We ran BEEF-vdW on a (10-11)-oriented Ru4Ir surface (#166) (4.6 Å film) and found that its vacuum work function is 5.16 eV.

We ran hybrid DFT (HSE06) on a (110)-oriented Sc2Zr2Ag surface (#139) (9.0 Å film) and found that its vacuum work function is 3.26 eV.

When a (100)-oriented Pt8PdCu2 surface (#12) (13.4 Å film) is calculated with HISS, the vacuum work function is 5.23 eV.

When a (100)-oriented Nb2TiMoC4 surface (#119) (4.4 Å film) is calculated with DFT (r2SCAN) (remark: doubtful), the vacuum work function is 3.39 eV.